DFT results

When Ti (Fm-3m, #225) is calculated with PBEsol+SOC, the mean density of states in a window of roughly ±0.2 eV centred on E_F is 1.717 states/eV per atom and the mean Fermi velocity ⟨v_F⟩ is 3.399 10⁵ m/s. When CuMgSe2 (P-6m2) (on the lattice of CuMgS2) is calculated with revPBE+D3(BJ), the calculated electronic band gap is 0.00 eV. When Ce1 La1 Ta2 Te2 (P4mm, #99) is calculated with LDA (remark: doubtful: it includes the strain energy of another functional's geometry), the E_form is -0.22 eV atom⁻¹. We ran GGA-PBEsol on Ag1 Br1 Cl1 Na1 (R3m, #160) (+1.5% (0001) biaxial strain, out-of-plane dimension fixed) and found that its mean nearest-neighbour (NN) spacing is 2.816 angstrom, its shortest bond length from Na to its first coordination sphere is 2.817 angstrom and its d_max from Na to its first coordination shell is 3.008 angstrom.